Calculated properties

Crystal; Theory; Remark; Result
gas-phase reaction OsCp2 + HF → OsCpF + CpH; ωB97M(2)//PBE0-D3(BJ); not checked against measurements; enthalpy of reaction at 298 K 274.9 kJ/mol
gas-phase reaction Al(CH3CH2CH2CH2)(CH3)2 → Al(CH3)2 + CH3CH2CH2CH2; r2SCAN-D4//PBE0-D3(BJ); not checked against measurements; enthalpy of reaction at 298 K 300.8 kJ/mol
the gas-phase reaction IrCl(CO)3 → Ir(CO)3 + Cl; rev-vdW-DF2//PBE0-D3(BJ); not checked against measurements; enthalpy of reaction at 298 K 375.1 kJ/mol
protolytic elimination of HCl from HfCl4 + H2O2 to form Hf(OOH)Cl3 in the gas phase; CCSD(T)//ωB97X-D3(BJ); the same calculation in ωB97M-V missed its lab check on transition metals' reaction enthalpies; ΔH_rxn at 298 K -6.2 kJ/mol